Simulation summary

Calculations on Pb₅CdSe₃Te₃ in No. 156 with DFT (PBEsol) yield an E_f of -0.43 eV atom⁻¹.

Calculations on GaIn₄BAs₆ in No. 8 with r2SCAN+D3(BJ) yield an E_f of -0.18 eV atom⁻¹.

Calculations on TiMo₂Ga in No. 123 with r2SCAN-L yield an E_f of -0.18 eV atom⁻¹.

Calculations on CdAlInSeTe₃ in No. 1 with MS0 yield an E_f of -0.52 eV atom⁻¹.

With DFT (PBEsol), we obtain for Ti₃AlC in No. 221 an E_f of -0.65 eV atom⁻¹.

Calculations on Hg₂GeTe₄ in No. 82 with DFT-LDA (remark: doubtful: it includes the strain energy of another functional's geometry) yield an E_f of -0.07 eV atom⁻¹.

With AM05, we obtain for AlB₂P₂As in No. 119 an E_f of -0.15 eV atom⁻¹.

Calculations on W₃TaSi₈ in No. 123 with DFT (PBEsol) yield an E_f of -0.46 eV atom⁻¹.

Calculations on ordered Cs₁.₅Rb₀.₅PdTe₂ in No. 5 with vdW-DF3-opt2 yield an E_f of -0.82 eV atom⁻¹.

With hybrid DFT (HSE06), we obtain for CuZn₃Te₄ in No. 215 an E_f of -0.44 eV atom⁻¹.

Calculations on Sn2ZrSe5Te in Cm with rVV10 yield an E_f of -0.55 eV atom⁻¹.

With PET-OMAD-S (machine-learned potential), we obtain for Au₂GeSe₂Te in No. 44 an E_f of 0.01 eV atom⁻¹.

With SCAN+rVV10, we obtain for Ga₃B₂NAs₄ in No. 160 an E_f of -0.03 eV atom⁻¹.

With DFT (r2SCAN), we obtain for HfTaNb₂Ge₂ in No. 107 an E_f of -0.52 eV atom⁻¹.

Calculations on NaLiMgTe₂ in No. 156 with PET-OMat-S (machine-learned potential) yield an E_f of -0.97 eV atom⁻¹.

Calculations on 2H-CuAlO₂ with LAK (remark: doubtful: it includes the strain energy of another functional's geometry) yield an E_f of -2.37 eV atom⁻¹.

Calculations on Ti2Pt2GaSb in I-42d with DFT (PBEsol) yield an E_f of -0.85 eV atom⁻¹.

Calculations on Ti₈Al₂BiSb in No. 2 with hybrid DFT (HSE06) yield an E_f of -0.32 eV atom⁻¹.

Calculations on RbNaSc2S4 in P-6m2 with RPA@r2SCAN yield an E_f of -2.08 eV atom⁻¹.

Calculations on Hf₄ZnGaC₂ in No. 187 with SOGGA11 yield an E_f of -0.86 eV atom⁻¹.

With hybrid DFT (HSE06), we obtain for MgPb₃SnSe₅ in No. 160 an E_f of -0.69 eV atom⁻¹.

With DFT-LDA, we obtain for ordered Mg₀.₅Zn₀.₅RhGa in No. 164 an E_f of -0.49 eV atom⁻¹.

Calculations on HfNb2TaC4 in Pmm2 with PET-OMat-S (machine-learned potential) yield an E_f of -0.69 eV atom⁻¹.

Calculations on BaIn2Ga2 in I4/mmm with AM05 yield an E_f of -0.46 eV atom⁻¹.